- Ca2MgO2Br2 [P21/m]: r²SCAN+rVV10 mass density 3.12 g/cm3, energy relative to the most stable decomposition products 240 meV atom⁻¹, E_coh 4.68 eV/atom
- TiHfBa2O6 [Fm-3m, #225]: r2SCAN bulk elastic modulus 176 GPa
- HfCl2 [R-3m, #166]: HSE06+D3 calculated minimum direct band gap 2.23 eV, mass density 6.70 g/cm3
- Si: the Si(001) surface with 1 C, 3 O and 2 H added, structure 1b7bcd: r2SCAN energy difference ΔE with respect to the starting configuration -0.79 eV
- FeNiAl2 [Fm-3m]: r2SCAN largest atom-resolved magnetic moment 1.50 μB, saturation magnetization 0.00 T, unsigned degree of spin polarisation at E_F 0.0 %, energy change from FM to the most stable non-FM ordering -107 meV per magnetic atom
- Rh2NiTe4 [C2/m, #12]: r2SCAN mass density 8.48 g/cm3, energy relative to the most stable decomposition products 55 meV atom⁻¹, E_coh 3.88 eV/atom, total density of states (TDOS) at E_F 0.31 per eV per atom
- TlVO5Se [Pna21, #33]: r2SCAN magnetic moment per atom 0.0 μB/atom
- CsYS2 [R-3m]: r2SCAN formation energy from the elements -2.1 eV/atom
- BDMAS (bis(dimethylamino)silane) at 150 °C: PBE-D3 reaction energy on the oxide surface -0.59 eV, log₁₀ of the selectivity S for oxide 6.14, log₁₀ of the coated fraction of the slower-reacting surface -5.65
- Pt on Sb on 3-plane GaP on Si(110): LDA energy barrier for electrons 0.896 eV, common logarithm of the midgap density of states (DOS) 13.36 per eV and cm², work per unit area to separate the interface into two free surfaces 1.70 J/m2
- NbC on 2.8 nm HfO2 and 0.6 nm SiO2, oxygen plane with 1 N: PBEsol interface line-up with HSE06 oxide band edges effective work function φ_eff 3.84 eV
- LaHBr [R-3m, #166]: vdW-DF-cx magnetic moment per atom 0.0 μB/atom